Simulation summary

With r²SCAN+rVV10, we obtain for the reaction O-H* + Ti(NMe2)4 → O-Ti(NMe2)3* + HNMe2 (first ligand exchange) on Si(111), with one OH on each top Si atom (1.15 nm² surface cell) (remark: its k-points omit Γ, so the gap may be too wide) a slab HOMO energy vs. vacuum before reaction of -4.56 eV, a slab LUMO energy relative to vacuum before the reaction step of -3.25 eV, an energy of the slab's highest occupied state with respect to vacuum after reaction and desorption of any gaseous byproduct of -4.19 eV and an energy of the slab's lowest unoccupied state relative to the vacuum level after reaction and removal of any gas-phase product of -2.89 eV. With harmonic transition-state theory on r²SCAN+rVV10//rev-vdW-DF2, we obtain for the reaction Ru(EtCp)(dmpd)* → Ru(CH3C(CH)CHC(CH2)CH3)(EtCp)* + H* on Ru(10-15) precovered with 1.2 dmpd per nm² (1.69 nm² cell, dmpd: 2,4-dimethylpentadienyl) (remark: the same calculation in rev-vdW-DF2 missed its lab check on clean surfaces' barriers; may be too fast, as any rise to the separated fragments isn't counted) a log10 of the rate constant of the forward reaction in s⁻¹ at 200 °C of 11.8, a log10 of the rate constant of the forward reaction in s⁻¹ at 300 °C of 12.1, a log10 of the rate constant of the forward reaction in s⁻¹ at 400 °C of 12.4 and a log10 of the reactive sticking coefficient at 300 °C, neglecting site blocking by the layer of 0.0.